{"formula": "tungsten(IV) sulfide (WS2)", "case": "neutral W vacancy in a sheet, supercell of 36 atoms", "xc": "GGA-PBE", "VBM depth below vacuum [eV]": 5.6}
{"formula": "ordered Sn0.25Ge0.75C", "sg": "#6", "case": "Li dopant on a Ge site (site 1 of 3), 1 of 12 replaced", "xc": "GGA-PBE", "cell length a [angstrom]": 5.747, "b [angstrom]": 3.344, "c lattice constant [angstrom]": 6.071, "average distance from the dopant site to its 3 nearest neighbors [angstrom]": 2.180, "lattice volume change on a per-atom basis [%]": 0.729}